According to hybrid DFT (HSE06), the (100) surface of InGaN2 (Pmc21) (8.3 Å film) has a mean nearest-neighbour distance of 1.962 Å, a slab thickness d between the centres of the outermost atoms of 6.741 Å and a smallest interatomic separation of 1.836 Å.
At the DFT (r2SCAN) level, the (110) surface of Au8Ge (I4/mmm) (12.3 Å film) shows a mean nearest-neighbour distance of 2.763 Å, a slab thickness d between the centres of the outermost atoms of 10.44 Å and a smallest interatomic separation of 2.646 Å.
According to DFT (r2SCAN), the (110) surface of Sc5Pd4Al (P4/mmm) (7.0 Å film) has a mean nearest-neighbour distance of 2.757 Å, a slab thickness d between the centres of the outermost atoms of 4.819 Å and a smallest interatomic separation of 2.645 Å.
At the hybrid DFT (HSE06) level, the (010) surface of CdGaNO (Pca21) (13.8 Å film) shows a mean nearest-neighbour distance of 1.979 Å, a slab thickness d between the centres of the outermost atoms of 11.76 Å and a smallest interatomic separation of 1.902 Å.